Simulation summary

[LAK on r2SCAN geometries] amorphous indium gallium zinc oxide with an atomic ratio of In:Ga:Zn = 5:1:6, Zn atom (bonded to 5 O at 1.96 to 2.40 Å), defect-free, quenched sample 1 (remark: such values missed their lab check; a learned potential made the glass): nuclear quadrupole coupling constant C_Q of ⁶⁷Zn = -17.2 MHz
[B3LYP-D4/C-PCM with no outer waters] aqueous [VF(H2O)5]⁺, octahedral, quartet: internuclear distance of the V–F bond = 2.000 Å, shortest V–Ow bond distance = 2.178 Å, longest V–water bond distance = 2.191 Å
[HSE06 on r2SCAN geometries] amorphous indium gallium zinc oxide with an atomic ratio of In:Ga:Zn = 5:1:3, O atom (bonded to 2 In and 1 Zn; 3.10 Å from the defect) at interstitial H (charge -1; as H on metal; nearest metals In at 1.9 Å, In at 2.1 Å, Ga at 2.2 Å, Zn at 3.0 Å and Zn at 3.1 Å) (remark: such values missed their lab check; a learned potential made the glass; usually not the lowest form at this charge): ¹⁷O NMR quadrupolar coupling parameter C_Q = 4.73 MHz
[HISS] an As dangling bond (backed by three Ga) near the interface of HfO2 on GaAs(110), 1.2 Å into the GaAs from interface 2, the lower (110) face of GaAs against HfO2, total charge +1, reaction: among the atoms of As-H + H on an anion, a step that breaks As-H and O-H and forms As-H and As-H (remark: one path at one site in one model; a more direct path may be much lower; not checked against measurements): saddle-point energy referenced to the lone neutral dangling bond, a free H2 molecule and a hole at the GaAs VBM = 0.85 eV